At the r²SCAN+rVV10 level, TiAlNS2 (P-3m1) shows a volume of 15.2 Å³ per atom.
According to r²SCAN+U, Fe3MnZn4O8 (P1) has a volume of 12.3 Å³ per atom.
According to r²SCAN+rVV10, Ni2MoS5 (P63/mmc) has a volume of 16.4 Å³ per atom.
According to r²SCAN, Cu2NaO2 (Pnma) has a volume of 11.8 Å³ per atom.
At the r²SCAN+U level, Cu7PdO6 (C2/m) shows a volume of 12.2 Å³ per atom.
At the r²SCAN level, Nb4Li3Na12O16 (I-43m) shows a volume of 11.2 Å³ per atom.
According to r²SCAN+rVV10, Y2ZrGeSe6 (P21/m) (no spin) has a volume of 24.8 Å³ per atom.
At the r²SCAN level, AlInAg2O4 (P3) shows a volume of 12.9 Å³ per atom.
According to r²SCAN, CaBa3GeN4 (C2) has a volume of 20.0 Å³ per atom.
According to r²SCAN, SnAg2SrO4 (P-1) has a volume of 14.4 Å³ per atom.
At the r²SCAN level, WNbGaO6 (Pbcn) shows a volume of 10.8 Å³ per atom.
According to r²SCAN+rVV10, Y2RuO7 (Pmc21) has a volume of 13.4 Å³ per atom.
According to r²SCAN, Ga3YGe (C2/m) has a volume of 20.6 Å³ per atom.
According to r²SCAN, ordered Mg0.5Zn0.5O (Pmc21) has a volume of 11.8 Å³ per atom.
According to r²SCAN, Mn4NbP5 (Pmn21) (spin-unpolarized) has a volume of 12.3 Å³ per atom.
According to SCAN, Be2BaN2 (I4/mcm) has a volume of 13.4 Å³ per atom.